Calculated properties

At the DFT-r2SCAN level, Y8C3As2 [C2/m, monoclinic] shows a saturation magnetic polarisation J_s of 0.12 T and a spin polarization at E_F of 35 %.
At the DFT-r2SCAN level, In11Sn [P6/mmm] shows a plasma energy of 8.20 eV, an RMS Fermi velocity of 12.5 ×10⁵ m/s, a ρ_0 × λ of 9.56 ×10⁻¹⁶ Ω m², a smallest principal plasma frequency of 7.73 eV, a max. plasma freq. of 8.43 eV and a ρ × λ (best axis) of 9.32 ×10⁻¹⁶ Ω m².
According to DFT-r2SCAN, alpha-silver vanadium trioxide has a Pugh's ductility index (B/G) of 4.27, a longitudinal elastic wave velocity (v_l) of 3.39 km/s, a transverse wave speed c_T of 1.43 km/s, an average sound velocity of 1.62 km/s, a Debye temperature of 198 K and a κ_min of 0.59 W/mK.
According to DFT-r2SCAN, half-Heusler YbPdSb has a Fermi-level DOS projected onto Yb 5d orbitals (per eV per Yb atom) of 0.38, a Fermi-level DOS projected onto Yb 4f orbitals (per eV per Yb atom) of 5.23, a Fermi-level DOS projected onto Pd 4d orbitals (per eV per Pd atom) of 0.27, a Fermi-level DOS projected onto Sb 5s orbitals (per eV per Sb atom) of 0.013 and a Fermi-level DOS projected onto Sb 5p orbitals (per eV per Sb atom) of 0.47.
According to DFT-r2SCAN, Cs4CdZnPb2 [C2/m] has a shortest Zn–Pb bond length of 2.67 Å, a shortest Cd–Pb bond length of 2.82 Å and a shortest Cs–Cd bond length of 3.98 Å.
According to DFT-r2SCAN, SrCoN3 [C2/m, monoclinic] has an EFG tensor eigenvalue V_zz for Sr of -3.14 ×10²¹ V/m², a Sr-site field-gradient asymmetry parameter of 0.56, a Sr quadrupolar coupling magnitude of 23.2 MHz, a highest-frequency Sr NQR line of 3.76 MHz, an EFG tensor eigenvalue V_zz for Co of -8.96 ×10²¹ V/m² and a Co-site field-gradient asymmetry parameter of 0.56.
According to DFT-r2SCAN, Na2ZrSe2S [C2/m, monoclinic] has a r2SCAN-calculated gap in the absence of spin-orbit effects of 1.72 eV.
According to DFT-r2SCAN, LaPd4CuSn2 [R-3m] has an unscreened Drude plasma frequency ħω_p of 5.22 eV, a lowest principal unscreened plasma frequency of 3.22 eV, a ħω of the lowest plasmon of 11.90 eV, a plasmonic quality factor −ε_1/ε_2 at 633 nm of 0.51, a solar absorptance at zero transmittance of 34 % and a visible light transmittance of a 10 nm film of 40 %.
According to DFT-HSE06, YPd14Sb [P4/mmm, tetragonal] has a theoretical E_gap of 0.00 eV.
According to r²SCAN+rVV10, CsRbEu2Sb2 [P4mm, tetragonal] has an effective mass of electrons of 0.82 mₑ.
At the r²SCAN+U level, Ni15Ti4O24 [P-3m1, trigonal] shows an effective mass of electrons of 4.10 mₑ.
According to DFT-HSE06, LiNb8O14 [Pbam] has a theoretical direct band gap of 0.24 eV.